According to PBEsol, HfAgZn in P4/nmm has a lowest ω_opt(Γ) (< 0 if imaginary) of 73.86 1/cm.
At the PBEsol level, HfNbSn in I4/mmm shows a lowest ω_opt(Γ) (< 0 if imaginary) of 66.91 1/cm.
According to PET-OMat-S (machine-learned potential), Rh3NiAl6 in P3m1 has a lowest ω_opt(Γ) (< 0 if imaginary) of 79.93 1/cm.
At the PBEsol level, PdIn2 in Fddd shows a lowest ω_opt(Γ) (< 0 if imaginary) of 43.30 1/cm.
According to PET-OMAD-S (machine-learned potential), Au5Cu2 in C2/c has a lowest ω_opt(Γ) (< 0 if imaginary) of 41.58 1/cm.
At the PBEsol level, InAu7Ge2 in I4/mmm shows a lowest ω_opt(Γ) (< 0 if imaginary) of 23.02 1/cm.
According to MACE-MPA-0 (machine-learned potential), YVN2 in P6_3/mmc has a lowest ω_opt(Γ) (< 0 if imaginary) of 59.02 1/cm.
According to PBEsol, PbSnSSe in R-3m has a lowest ω_opt(Γ) (< 0 if imaginary) of 39.81 1/cm.